compound, symmetry, case, theory, remark, result
the reaction Al(dmap)Cl* → Al(dmap)* + Cl* on Al-terminated Ni2Al3(10-11), -, dmap: 1-dimethylamino-2-propoxide, harmonic transition-state theory on RPBE//rev-vdW-DF2, an earlier saddle may be higher, "log10 of the forward rate constant in s⁻¹ at 200 °C 7.5; log10 of the forward rate constant in s⁻¹ at 300 °C 8.3; log10 of the forward rate constant in s⁻¹ at 400 °C 8.9; log10 of the reverse rate constant in s⁻¹ at 300 °C, per site at unit coverages 7.3"
bond-breaking step H2O* → OH* + hydrogen adatom on molybdenum (110) with a preadsorbed CH2CHCHCH2 density of 1.8 nm⁻², -, supercell area of 1.12 nm², rev-vdW-DF2, the layer has a lower arrangement that the search missed, transition-state O–H bond length for the bond being broken 1.19 Å; magnitude of the imaginary frequency at the transition state in the rigid-slab approximation 1088 cm-1; q_Bader(ads) at the TS -0.37 e; ZPE(TS) − ZPE(reactant state) -0.16 eV
2H-MoS2, P63/mmc, "Cl on S's site, net spin 0 μB at charge +1 and 1 μB at charge 0", r2SCAN + one-dimensional multiphonon theory with HSE06 coupling, "from an extrapolated curve; other routes probably dominate; such values missed their lab check badly, and real capture can be far faster", direct MPE hole capture cross section at 300 K (initial charge 0) 2.1e-19 cm²
gaseous SiCl3(hfac), -, name: trichloro(hexafluoroacetylacetonato)silane, PBE0-D3(BJ)//ωB97X-D3(BJ), not checked against measurements, first vertical ionization energy 10.50 eV; adiabatic ionisation energy 9.83 eV; vertical electron affinity (VEA) 1.51 eV; EA_adiab 2.95 eV; vertical detachment energy of the anion 3.76 eV
CH2NN adsorbed on the Pt(111) surface, -, -, rev-vdW-DF2, -, "adsorbate net charge from Bader charge analysis -0.02 e; work-function difference between the surface with and without the adsorbate, one adsorbate per 1.29 nm² -0.41 eV; largest harmonic frequency of the adsorbed species 3006 cm-1"
HF2⁻-mediated Ge–Si bond breaking with NH4⁺ participation in the SiGe model compound GeH(SiH3)2-SiH3 in water, -, "microsolvated by 3 additional H2O, c(preassociated etchant) = 1 mol/L, direct path without an adduct", ωB97M-V/C-PCM//B3LYP-D4, this method missed its lab check; the change with temperature is unreliable; ωB97M-V's barriers for Ge and SiGe are far above those from measured etch rates, per-bond log10 TST rate (rate in s⁻¹) for 1 M preassociated etchant at T = 80 °C -15.4
"gallium zinc oxide (amorphous, 5 Ga per 1 Zn)", -, "Ga atom (with a share of the trapped electrons; neighbours O at 1.83, 1.88 and 1.93 Å; nearest metal Ga at 2.45 Å; 1.48 Å from the defect) at an O vacancy with one H 2.1 Å away (charge -1; as H on metal; the missing O was bonded to 3 Ga; the metals nearest to the vacant site are Ga at 1.5 Å, Ga at 1.6 Å, Ga at 2.1 Å, Ga at 3.2 Å and Zn at 3.3 Å)", r2SCAN ΔSCF, "not checked against measurements; a learned potential made the glass; metals trap two of the electrons; without the cell's charged background, about 0.2 eV higher per unit of positive charge", "EB(Ga 2p) − ⟨EB(Ga 2p, defect-free film)⟩ -0.50 eV"
Ge(100)-(2×1) surface with one OH and one H per dimer (all OH on the same side of the dimer row), -, "etch step (*Ge)2(*GeH)Ge(OH) + HF(g) + HF(g) → (*Ge)2(*GeH)GeF + HF(g) + H2O(g) (HF replacing OH, with a second HF as the proton's relay), the Ge whose 1.80 Å bond is severed, initially bonded to O (1.80 Å) and Ge (2.44, 2.45, 2.52 Å), simulation cell of 1.28 nm²", r2SCAN+rVV10, -, d(Ge–F) of the new bond in the product 1.77 Å
amorphous In-Ga-Zn oxide (In:Ga:Zn = 1:2:1), -, "Ga atom (neighbours O at 1.84, 1.85 and 1.87 Å; nearest metal Zn at 2.69 Å; 1.87 Å from the defect) with the most spin in its sphere at an O vacancy holding one H (charge 0; as H on metal; the missing O was bonded to 2 Ga and 1 Zn; nearest metals Zn at 1.7 Å, Ga at 1.9 Å, Ga at 1.9 Å, Ga at 3.1 Å and Zn at 3.3 Å)", HSE06 on r2SCAN geometries, not checked against measurements; a learned potential made the glass; it may ionize in a larger cell; this method's Ga and In couplings were 30 to 70% too small in two measured radicals; the isotropic part lacks core polarization; this form is never the stable one in HSE06, ⁶⁹Ga isotropic hyperfine coupling constant 2217 MHz; smallest-magnitude principal value of the ⁶⁹Ga hyperfine tensor 2154 MHz; ⁶⁹Ga hyperfine coupling Ayy (intermediate-magnitude principal value) 2154 MHz; principal ⁶⁹Ga hyperfine coupling constant of largest magnitude 2342 MHz
SiH4 on Si-terminated NbSi2(10-12) with 7.8 preadsorbed CH3O per nm², -, supercell area of 1.53 nm², r2SCAN+rVV10//rev-vdW-DF2, the same calculation in rev-vdW-DF2 missed its lab check on clean surfaces; the surface itself rearranges; an adsorbed state may be short-lived; it may split as it lands; it binds differently on the clean surface, "change in adsorbate binding energy from the clean surface (positive = weakened, negative = strengthened) 0.73 eV"
an O vacancy with added 2 H near the interface of amorphous La2O3 on amorphous SiO2, -, 0.5 Å into the amorphous La2O3 from interface 1, r²SCAN, one site in one model; a nearby site is lower; a lower state of another sort isn't counted; includes a wider rearrangement of the stack; a lower structure may be missing; the passivant doesn't stay bonded at the defect; an unsure charge correction; not checked against measurements, "−ΔE for the capture of 2 free H atoms, EF at the VBM of a-La2O3 9.44 eV"
uncovered (111) face of palladium, -, "Br atom (bonded to 3 Pd of the surface) of reacted HBr (split into Br (on Pd) and H (on Pd)), 0.95 nm⁻² coverage", PBEsol ΔSCF on r2SCAN+rVV10 geometries, other products may be lower, "Br 3d5/2 binding energy (referenced to the Fermi level, calibrated to one measured line) 68.68 eV"
supported Mn_5 cluster on bare MgO(100), -, "putative global minimum, unreacted with the surface", rev-vdW-DF2, the same calculation in r2SCAN+rVV10 missed its lab check; a cluster changed between flat and heaped in this method, "cluster binding energy per atom vs. separated adatoms on the surface (positive = bound) 1.00 eV; energy to remove one atom from the cluster as an isolated adatom 1.59 eV; Eb = (E_slab + n E_atom − E_cluster/slab)/n 1.87 eV; E_3 + E_2 − EN (adsorbed clusters, N the total number of atoms) 2.68 eV"
bcc Fe, Im-3m, Ga on Fe's site, RPBE, -, local moment of the impurity atom -0.1 Bohr magnetons; defect-induced magnetic moment change ΔM -1.1 Bohr magnetons
monoclinic gallia, -, "V_O–Li_Ga complex, charge 0, on the O site with 3 Ga at 1.84 to 1.94 Å and the Ga site with 4 O at 1.84 to 1.87 Å, atom: Li with 3 O at 1.79 to 1.82 Å, part of the defect", HSE06 ΔSCF on r2SCAN geometries, "such values missed their lab check, which had only other elements", Li 1s BE shift referenced to the lithium-on-gallium defect with charge -2 0.39 eV
abstraction TS for WOF4(g) + SiCl3(g) → WOF3(g) + SiCl3F(g), -, doublet pathway, ωB97X-D3(BJ), -, breaking tungsten–fluorine bond distance 1.92 Å; Mayer bond order (MBO) of the W–F bond being broken 0.75; interatomic distance R(Si-F) of the incipient bond 2.29 Å; BO_Mayer(Si–F) of the forming bond 0.23
C_i near the a-HfO2/a-InGaZn4O7 interface, -, "1.1 Å into the amorphous InGaZn4O7 from interface 2, bonded to 3 O at charge +4, bonded to 1 In + 2 O at charge 0", TASK, one site in one model; a metastable level in HSE06; the glass itself may hold the carrier; includes a wider rearrangement of the stack; the defect moves or rebonds away from this site; not converged with the cell's size; the same calculation in HSE06 missed its lab check, "trap energy ET − EV for the +1/0 transition, with respect to the a-InGaZn4O7 valence band 1.47 eV"
one cesium atom on an unsupported InSe monolayer with one selenium vacancy on the upper side, -, "initial adsorption site, atom arriving from below", r2SCAN+rVV10, -, "Bader partial charge of cesium 0.88 e; Hirshfeld atomic spin moment, Cs 0.00 Bohr magnetons; total spin moment of the cell 1 Bohr magnetons; minimum Cs–Se separation 3.51 Å"
fluorinated m-HfO2(-111) at a coverage of 18.3 F atoms nm⁻², -, "surface F atom (bonded to 2 Hf; 3.3 Å below the adsorbate-free surface's top heavy atom) beside adsorbed atomic O, 0.76 nm⁻² coverage", r2SCAN on r2SCAN+rVV10 geometries, "the surface is metastable, as it has a lower form; a bond of the surface opens", ground-state QTAIM charge of F -0.76 e; atoms-in-molecules (AIM) charge on F with the core vacancy present and its charge counted -0.03 e
polar orthorhombic Pca2_1 phase of HfO2 with 12.5% of its cations replaced by La plane by plane in adjacent planes normal to its a axis and 3.12% of its O sites vacant for charge compensation, -, "unstressed, Hf28La4O62 simulation cell, polarization switching of 32 f.u. along the lowest unconstrained path identified", HSE06 on r2SCAN+rVV10 geometries, not checked against measurements, ferroelectric switching energy barrier 49.8 meV per formula unit
gaseous MgPh2⁻, -, "doublet, anion of: diphenylmagnesium", ωB97X-D3(BJ), -, centre-to-ligand Mg–C distance 2.164 Å; C–Mg–C interatomic angle 114 deg
"Hf(NMe2)4 adsorbed on TiN(111), with a full layer of F in the places of the next N", -, 1.08 intact molecules per nm², vdW-DF2, not checked against measurements; an idealized termination, "adsorption energy, negative when adsorption is favourable -0.68 eV"
TiI4 adsorbed on Al-terminated Al3Ti(110) precovered with 5.7 C2H5 per nm², -, 1.4 nm² cell, optB88-vdW//rev-vdW-DF2, the same calculation in rev-vdW-DF2 missed its lab check on clean surfaces; it binds differently on the clean surface, "change in adsorbate binding energy from the clean surface (positive = weakened, negative = strengthened) 1.73 eV"
amorphous SiO2 with 4.1 OH/nm², -, "band of the Si-O stretch of OH bonded to Hf and Si (one mode per cell) at the reacting site before the step O-H* + O-HfBr3* → (O)2HfBr2* + HBr (earlier: HfBr4 binds at O-H and loses Br as HBr), 1.5 nm² surface cell", r2SCAN+rVV10, "one small patch, and a learned potential made the glass", d_avg of the bonds involved in the stretching mode 1.676 Å; Cartesian harmonic force constant k coupling the two atoms along their bond 18.5 eV/Å²; participation of the named motion in the band 75 %